crystal	space group	case	method	result
tetragonal Cu3AsTe4	I-42m, tetragonal	-	DFT (r2SCAN)	volume 26.5 Å3/atom
cubic K3LaF6	Ia-3, cubic	-	r2SCAN+rVV10	shear modulus 11 GPa; elastic modulus 28 GPa
monoclinic Co3Mn4O14	Cc, monoclinic	-	r2SCAN+U	mass density 4.34 g/cm³; energy relative to competing phases 121 meV per atom
monoclinic Sc7Hf12TiMo4N24	C2, monoclinic	-	DFT (r2SCAN)	formation energy per atom -1.81 eV/atom
CsPd6Ir3Te18	P-31m	-	r2SCAN+rVV10	formation energy per atom -0.38 eV/atom
tetragonal niobium monoselenide (NbSe)	I41md, tetragonal	(114) face	r2SCAN+rVV10	specific surface energy 0.96 J/m²
monoclinic Bi3SbS6	P21/m, monoclinic	-	hybrid DFT (HSE06)	theoretical minimum vertical gap between the valence and conduction bands 1.74 eV
thortveitite-type indium digermanate	C2/m, monoclinic	-	r2SCAN+rVV10	magnetization M 0.00 μB per atom
As15NF80	P-6m2	-	hybrid DFT (HSE06)	theoretical band gap Eg 6.34 eV
rhombohedral KPa3P4	R-3m, rhombohedral	-	DFT (r2SCAN)	shear modulus 38 GPa; elastic modulus 98 GPa
triclinic MnAl30GeO48	P1, triclinic	-	hybrid DFT (HSE06)	theoretical band gap Eg 4.37 eV
LaBiSe3	P21/m	(001) surface	r2SCAN+D4	electron work function 3.52 eV
hexagonal molybdic anhydride (MoO3)	P63, hexagonal	-	r2SCAN+U	bulk modulus B0 44 GPa
LaPd6Sn	Fm-3m	-	DFT (LDA)	shear modulus 60 GPa; elastic modulus 160 GPa
monoclinic mercury titanate (HgTiO3)	C2/c, monoclinic	-	DFT (r2SCAN)	theoretical minimum vertical gap between the valence and conduction bands 2.56 eV
monoclinic SrZr4N5	C2/m, monoclinic	-	DFT (r2SCAN)	shear modulus 141 GPa; elastic modulus 344 GPa
LiMg2AlTe4	I-42m	-	DFT (r2SCAN)	volume 32.1 Å3/atom
hexagonal Zr6AuSn2	P-62m, hexagonal	-	DFT-PBEsol	mass density 8.33 g/cm³; energy relative to competing phases 39 meV per atom; electronic density of states at the Fermi level N(EF) 0.83 per eV per atom
tetragonal TiNi2Rh(110) surface	P4/mmm, tetragonal	-	DFT (r2SCAN)	specific surface energy 2.67 J/m²
tetragonal KTi5O4Te2	P4/mmm, tetragonal	-	DFT-PBEsol	mass density 4.93 g/cm³; energy relative to competing phases 34 meV per atom; electronic density of states at the Fermi level N(EF) 0.53 per eV per atom
trigonal ScTa2C3	P-3m1, trigonal	-	DFT (r2SCAN)	shear modulus 210 GPa; elastic modulus 501 GPa
orthorhombic MgIrSn2	Cmcm, orthorhombic	-	optB86b-vdW	formation energy per atom -0.32 eV/atom
monoclinic Cu3O4(100) surface	C2/m, monoclinic	-	DFT (r2SCAN)	electron work function 6.17 eV
Li4CaO3	R-3m	-	DFT (r2SCAN)	mass density 2.52 g/cm³; energy relative to competing phases 17 meV per atom; energy of cohesion 4.38 eV/atom